LiY2AuO2Te2 in P-4m2 | r2SCAN | theoretical band gap 0.89 eV
LiCu$_{3}$TiSe$_{4}$ in P$\bar{4}$3m | PBEsol | elastic constant C44 17.84 GPa | Poisson's ratio (Hill average) 0.324 | longitudinal speed of sound in a polycrystal 3.935 km/s | transverse speed of sound in a polycrystal 2.007 km/s | elastic Debye temperature 246.6 K
BaSrCaTeO$_{6}$ in Cm | r2SCAN (remark: without LO-TO splitting) | top optical phonon 741 cm⁻¹
SnZr$_{3}$STe$_{7}$ in P3m1 | HSE06 | density of states within about 0.4 eV of the Fermi level 0.169 states/eV per atom
SrAg$_{2}$Te$_{2}$ in I4/mmm | PBEsol | lowest optical phonon at the zone centre (negative if imaginary) 60.48 cm⁻¹
Cs$_{2}$CdZnP$_{2}$ in P$\bar{6}$m2 | PET-OMat-S (machine-learned potential) (remark: without LO-TO splitting) | top optical phonon 294 cm⁻¹
TiTa$_{2}$Mo in P4/mmm | PET-MAD-S 1.6 (machine-learned potential) | bulk modulus 143 GPa
titanium ditelluride in P6$_{3}$mc, (0001)-plane biaxial strain: +1.5% | r2SCAN | density of states within about 0.2 eV of the Fermi level 0.443 states/eV per atom
LiSr$_{2}$O$_{6}$I in R$\bar{3}$ | r2SCAN (remark: doubtful) | hole mass (harmonic mean over directions) 1.967 m_e
RbBaF$_{3}$ in R3c | PBE0+SOC | theoretical band gap 8.23 eV
CaZn2Si2 in I4/mmm | WC | theoretical band gap 0.00 eV
SrBi2O6 in P-31m, +4.5% biaxial strain in the (10-10) plane, other dimensions held | PBEsol (remark: without LO-TO splitting) | top optical phonon 523 cm⁻¹
Zr$_{3}$Pd$_{4}$As$_{4}$ in I$\bar{4}$2m | PET-OMAD-S (machine-learned potential) | volume 19.7 Å³ per atom
Sn2AsSe in R-3m, on the lattice of Sn2AsTe | PBEsol | mean distance to the nearest neighbour 2.963 Å | mean distance from the Se site to its 6 nearest neighbours 3.054 Å
Ag$_{2}$BiSbSe$_{4}$ in P2/m | MACE-MPA-0 (machine-learned potential) | shear modulus (Hill average) 15.64 GPa | Young's modulus (Hill average) 42.71 GPa | Poisson's ratio (Hill average) 0.365 | longitudinal speed of sound in a polycrystal 3.198 km/s | transverse speed of sound in a polycrystal 1.474 km/s | elastic Debye temperature 169.4 K
MnAu$_{5}$ in P$\bar{6}$2m, at a pressure of 3 GPa | MS2 | density of states within about 0.2 eV of the Fermi level 0.362 states/eV per atom | spin polarisation near the Fermi level -21.45 % | largest spin moment on one atom 4.169 μB